{"formula": "(101)-oriented alpha-cristobalite SiO2 with 4.9 Q3 Si-OH surface sites per nm²", "case": "band of the O-H stretch of OH bonded to Hf (the 3rd highest in wavenumber of 3 such; one mode per cell) at the reacting site before the step Hf-O-H* + Zr(NMe2)4 → Hf-O-Zr(NMe2)3* + HNMe2 (earlier: HfCl4 binds at O-H and loses Cl as HCl, then H2O replaces the grafted group's Cl with OH, releasing HCl (three times)), cell area 1.6 nm²", "xc": "rev-vdW-DF2", "remark": "such values missed their lab check in r2SCAN+rVV10", "ν̃_harm [cm-1]": 3683}
{"formula": "pristine Si(001)(2×1)", "case": "band of the rock of AsH2 bonded to Si (one mode per cell) at the reacting site after the step AsH3(g) → AsH2* + H* (at the two atoms of one dimer (bare Si and bare Sn)), cell area 2.4 nm²", "xc": "rev-vdW-DF2", "remark": "the product may have lower forms", "ν̃_harm [cm-1]": 610}
{"formula": "monoclinic hafnium(IV) oxide", "sg": "#14", "case": "nearest-neighbor Si(Hf)–Ti(Hf) pair, charge -1, C1 symmetry, local vibrational mode: the 2nd highest of 3, mainly a stretch of O-Si", "xc": "r2SCAN", "remark": "its lab check passed, but had no case like this", "ν_harm [cm-1]": 878, "wavenumber ν̃ in the harmonic approximation (Si-30 replacing Si-28 on the defect's Si site) [cm-1]": 873, "harmonic vibrational frequency with ¹⁸O substituted for ¹⁶O at an O site 1.65 Å from the defect Si atom [cm-1]": 847}
{"formula": "β-Si3N4(0001) with NH2 and NH coverages of 6.0 and 6.0 nm⁻²", "case": "band of the bend of CH bonded to two C and Ru (mixed with the C-C stretch of CH bonded to two C and Ru; the 2nd highest in wavenumber of 4 such; one mode per cell) at the reacting site after the step N-H* + Ru(EtCp)(dmpd) → N-Ru(EtCp)* + Hdmpd (dmpd = 2,4-dimethylpentadienyl), cell area 1.5 nm²", "xc": "PBEsol", "remark": "such values missed their lab check in r2SCAN+rVV10; the product may have lower forms", "ν̃_harm [cm-1]": 1205}
{"formula": "amorphous InGaZnO4 with 6.9 OH per nm²", "case": "band of the bend of OH bonded to two Zn (mixed with the bend of OH bonded to Ga; the higher in wavenumber of 2 such; one mode per cell) at the reacting site before the step O-H* + O-SiH3* → (O)2SiH2* + H2 (earlier: SiH3(NiPr2) binds at O-H and loses NiPr2 as HNiPr2), 1.2 nm² cell", "xc": "PBEsol", "remark": "such values missed their lab check in r2SCAN+rVV10; one small patch, and a learned potential made the glass", "ν̃_harm [cm-1]": 898}
{"formula": "Ge(111), with one H on each top Ge atom", "case": "band of the antisymmetric Hf-N stretch of N bonded to two C and Hf (mixed with the rock of CH3 bonded to N; symmetric N-C stretch of CH3 bonded to N; 2 modes per cell) at the reacting site after the step Ge-H* + Hf(NMe2)4 → Ge-Hf(NMe2)3* + HNMe2, 1.2 nm² cell", "xc": "rev-vdW-DF2", "remark": "the product may have lower forms", "harmonic vibrational frequency (intensity-weighted average) [cm-1]": 529}
{"formula": "adsorbate-free Ru(0001)", "case": "band of the Si-H stretch of SiH bonded to three Ru (one mode per cell) at the reacting site before the step SiH2* → SiH* + H* (earlier: SiH4 dissociates at its bond to H, then the fragment gives H to the face), cell area 1.0 nm²", "xc": "r2SCAN+rVV10", "remark": "such values missed their lab check in r2SCAN+rVV10; one H had left the Si atom beforehand, which the equation doesn't show", "ν̃_harm [cm-1]": 2161, "anharmonic wavenumber estimated from a Morse potential [cm-1]": 2080, "ν̃_harm with H replaced by ²H [cm-1]": 1557}
{"formula": "alpha-aluminum(III) oxide", "sg": "#167", "case": "nearest-neighbor C(O)–N(O) pair, charge +2, C1 symmetry, local vibrational mode: the highest of 2, shared by the defect's C and N", "xc": "HSE06 at r2SCAN's lattice", "remark": "its lab check passed, but had no case like this", "ν_harm [cm-1]": 1150}
{"formula": "gallium mononitride (GaN)", "case": "nearest-neighbor Mn(Ga)–P(N) pair, charge +2, C3v symmetry, local vibrational mode: the highest of 2, mainly a stretch of Mn-P, in a phonon gap", "xc": "RPBE at r2SCAN's lattice", "remark": "its lab check passed, but had no case like this", "ν_harm [cm-1]": 462}
{"formula": "adsorbate-free Mo(110)", "case": "band of the antisymmetric Mo-N stretch of N bonded to two C and two Mo (mixed with the skeletal bend at N bonded to two C and two Mo; one mode per cell) at the reacting site before the step NMe2* → NMe* + CH3* (earlier: NMe2 is adsorbed alone), cell area 1.1 nm²", "xc": "rev-vdW-DF2", "remark": "such values missed their lab check in r2SCAN+rVV10", "ν̃_harm [cm-1]": 387}